First-principles data

With r2SCAN+rVV10, we obtain for the reaction CoCp(CO)2 → Co(C5H5)(CO)* + CO* (dissociative adsorption) on bare Pd(111) (1.05 nm² cell) (remark: r2SCAN+rVV10's magnetism here may be an artefact) a d(Co–C) at the TS (bond cleaved) of 2.28 Å and a lower-bound estimate of the transition structure's imaginary frequency of 280 cm-1.